DFT results

Compound & Case & Functional & Length of the shortest oxygen–aluminum bond [Å] & d$_{max}$(O–Al) [Å] & d(O–C_ads) [Å] \\
\hline
clean α-Al$_{2}$O$_{3}$(0001) surface & surface O atom (bonded to 2 Al, and to C of the adsorbate; 0.1 Å above the adsorbate-free surface's top heavy atom) beside intact adsorbed hexafluorobutadiene, surface concentration Γ = 0.73 nm⁻² & r2SCAN+rVV10 & 1.88 & 1.98 & 1.41 \\